At the HSE06 hybrid DFT level, substitutional O on the C site paired with substitutional O on the C site in 4H-silicon carbide (P6_3mc, no. 186) (4H polytype, charge +1, spin 1/2, on the hexagonal site of C and the hexagonal site of C, about C1 symmetry, nucleus: Si with 3 C at 1.87 to 1.88 Å, with the most spin) (remark: this charge is never the stable one) shows a spin density integrated over the atom's Voronoi cell of 0.386 electrons, an atomic s spin population ρ_s (PAW sphere) of 0.039 electrons, a spin-up minus spin-down p occupation in the atom's PAW sphere of 0.145 electrons and an integrated d spin density inside the atomic PAW sphere of 0.005 electrons.